Computed values

TiPtGe2 [Pmn21]
functional: LAK
formation enthalpy: -0.44 eV per atom

WMoSe2S2 [P-6m2], 2 + 2 superlattice
functional: r2SCAN+rVV10
formation enthalpy: -0.86 eV per atom

BaSrMoWO6 [P4mm], (1+1) SL
functional: DFT (r2SCAN)
remark: doubtful: it includes the strain energy of another functional's geometry
formation enthalpy: -2.62 eV per atom

Cs2PdC2 [P-3m1]
functional: DFT-PBE
formation enthalpy: -0.03 eV per atom

NiMn [P-6m2]
functional: SevenNet-l3i5 (machine-learned potential)
formation enthalpy: 0.06 eV per atom

Ga6P5As [Cm]
functional: MACE-MPA-0+D3(BJ) (machine-learned potential)
formation enthalpy: -0.40 eV per atom

PdBrCl [R3m], (1+1) SL
functional: vdW-DF-cx
formation enthalpy: -0.48 eV per atom

tin monophosphide [P-3m1]
functional: MACE-MPA-0 (machine-learned potential)
remark: doubtful: it relaxed to a cell whose proportions differ from the given one's by over 8%
formation enthalpy: -0.01 eV per atom

ScInGaAlO6 [R3], (2+2) SL
functional: DFT-PBE
formation enthalpy: -2.42 eV per atom

BaPbHf2O6 [P4/mmm]
functional: vdW-DF-cx
remark: doubtful: it includes the strain energy of another functional's geometry
formation enthalpy: -3.20 eV per atom

TiWV2O8 [P2], (1+1) SL
functional: DFT-PBEsol
formation enthalpy: -2.51 eV per atom

KNaTaNbO6 [R3], (2+2) SL
functional: BLYP
remark: doubtful
formation enthalpy: -2.80 eV per atom

Pb2HfTiN4 [Cm], (1+1) SL
functional: DFT (r2SCAN)
formation enthalpy: -0.81 eV per atom

Ga4PAsSb2 [Cm]
functional: rSCAN
remark: doubtful: it includes the strain energy of another functional's geometry
formation enthalpy: -0.31 eV per atom

Sn2S3Se [P3m1]
functional: r2SCAN+D3(BJ)
remark: doubtful: it includes the strain energy of another functional's geometry
formation enthalpy: -0.53 eV per atom

gallium monoselenide, two-dimensional (2D) nanosheet
functional: rev-vdW-DF2
formation enthalpy: -0.51 eV per atom

VNbO4 [I-4m2]
functional: DFT (r2SCAN)
remark: doubtful: it includes the strain energy of another functional's geometry
formation enthalpy: -2.81 eV per atom

In4AsPSb2 [Pc], (2+2) SL
functional: revTPSS
remark: doubtful: it includes the strain energy of another functional's geometry
formation enthalpy: -0.06 eV per atom

Cd2SSe [P-4m2]
functional: PBE+D3(BJ)
remark: doubtful: it includes the strain energy of another functional's geometry
formation enthalpy: -0.60 eV per atom

BaPd2As2 [C2/m]
functional: PET-OMat-S (machine-learned potential)
formation enthalpy: -0.74 eV per atom

B4AsPSb2 [R3m], (1+1) SL
functional: DFT-PBEsol
formation enthalpy: 0.18 eV per atom

CaPbCl4 [R-3m], (1+1) SL
functional: SevenNet-l3i5 (machine-learned potential)
formation enthalpy: -1.78 eV per atom

MnFe3Pt2Co2 [Amm2]
functional: DFT (LDA)
remark: doubtful: it includes the strain energy of another functional's geometry
formation enthalpy: 0.02 eV per atom

WMo2 [Fmmm]
functional: PET-MAD-S 1.6 (machine-learned potential)
formation enthalpy: 0.00 eV per atom

paraelectric lithium metatantalate
functional: DFT-PBEsol
formation enthalpy: -2.77 eV per atom
observed: LiTaO3 (hexagonal, R3c): formation enthalpy -1419.2 kJ/mol (298 K)

Ta2Mo2CN [P2/m]
functional: SCAN
remark: doubtful: it includes the strain energy of another functional's geometry
formation enthalpy: -0.47 eV per atom

CrN [P63/mmc]
functional: vdW-DF
remark: doubtful: it includes the strain energy of another functional's geometry
formation enthalpy: -0.60 eV per atom
observed: CrN (Fm-3m): formation enthalpy -123.1 kJ/mol (298 K)

Mn2Fe2Pt2CoNi [Pc], 2 + 2 superlattice
functional: DFT-PBEsol
formation enthalpy: 0.09 eV per atom

Ge4SSeTe2 [Pm]
functional: DFT (LDA)
remark: doubtful: it includes the strain energy of another functional's geometry
formation enthalpy: -0.12 eV per atom

Mo2SSeTe2 [P3m1]
functional: DFT (r2SCAN)
remark: doubtful: it includes the strain energy of another functional's geometry
formation enthalpy: -0.55 eV per atom

NbWAlC [P63mc]
functional: PET-OMAD-S (machine-learned potential)
formation enthalpy: -0.32 eV per atom

PdAuCu2Sn4 [P2/m], (1+1) SL
functional: DFT-PBE
formation enthalpy: -0.17 eV per atom